formula & symmetry & system & method & remark & result \\
\hline
Y$_4$Hf$_3$ & I4/mmm & (001)-plane biaxial strain: +3%, cell clamped out of plane & optB88-vdW & doubtful: the average over energy may be far from the value at the Fermi level itself, and can even change the other way & density of states within about 0.2 eV of the Fermi level 1.786 states/eV per atom \\
Nb$_2$PtPd$_3$ & Pmm2 & - & vdW-DF-cx & - & density of states within about 0.2 eV of the Fermi level 0.628 states/eV per atom \\
SrHg$_4$Ge$_3$ & P4/mmm & - & PBEsol+D3(BJ) & - & density of states within about 0.2 eV of the Fermi level 0.264 states/eV per atom \\
Co2PtNi3 & P3m1 & -3.6% biaxial strain in the (0001) plane & DFT (PBEsol) & - & density of states within about 0.2 eV of the Fermi level 1.141 states/eV per atom; spin polarisation near the Fermi level -69.54 %; largest spin moment on one atom 1.708 μB; orbital moment of the most magnetic element 0.069 μB; energy relative to the unstrained cell 53.30 meV/atom; mean in-plane stress, positive in tension -22.34 GPa \\
SnPd$_4$In & Cmmm & - & DFT (PBEsol) & - & density of states within about 0.2 eV of the Fermi level 0.398 states/eV per atom \\
V$_3$Cr$_5$ & P4/mmm & - & DFT (PBEsol) & - & density of states within about 0.2 eV of the Fermi level 0.610 states/eV per atom \\
Nb$_3$Al$_2$ & P4/mbm & under 5 GPa pressure & WC & - & density of states within about 0.2 eV of the Fermi level 0.398 states/eV per atom \\
PtPd2Al & Fmmm & +2% uniaxial strain along [100], other dimensions held & r²SCAN-L & - & density of states within about 0.2 eV of the Fermi level 0.551 states/eV per atom \\
Sn$_3$S$_4$Te$_2$ & P3m1 & biaxial ε$_∥$ = -1%, (0001) plane & SCAN+rVV10 & - & density of states within about 0.2 eV of the Fermi level 0.284 states/eV per atom; energy relative to the unstrained cell 1.488 meV/atom; mean in-plane stress, positive in tension -1.004 GPa \\
ZrNbSiGe & Pmmm & - & revTPSS & - & density of states within about 0.2 eV of the Fermi level 0.572 states/eV per atom; mean Fermi velocity 5.247 10⁵ m/s \\
ZrAgAl & P-62m & with the lattice vectors of ZrPtAl & DFT (PBEsol) & - & density of states within about 0.2 eV of the Fermi level 0.683 states/eV per atom; elastic constant C11 203.9 GPa; elastic constant C12 73.08 GPa; elastic constant C13 180.9 GPa; elastic constant C33 94.22 GPa; elastic constant C44 95.16 GPa \\
Nb$_3$WMo$_4$ & P4/mmm & - & rev-vdW-DF2 & - & density of states within about 0.2 eV of the Fermi level 0.544 states/eV per atom \\
θ-TaN & P-6m2 & - & DFT-LDA & - & density of states within about 0.2 eV of the Fermi level 0.040 states/eV per atom \\
FeB-type ZrGe & - & under 8 GPa pressure & r2SCAN meta-GGA & - & density of states within about 0.2 eV of the Fermi level 0.211 states/eV per atom \\
Zr$_2$GeC MAX phase & - & biaxial ε$_∥$ = +0.75%, (0001) plane & r2SCAN meta-GGA & - & density of states within about 0.2 eV of the Fermi level 0.370 states/eV per atom; energy relative to the unstrained cell 1.545 meV/atom; mean in-plane stress, positive in tension 1.998 GPa \\
SrMnO$_3$ & R-3c & spin polarization neglected & r²SCAN+SOC & - & density of states within about 0.2 eV of the Fermi level 1.167 states/eV per atom \\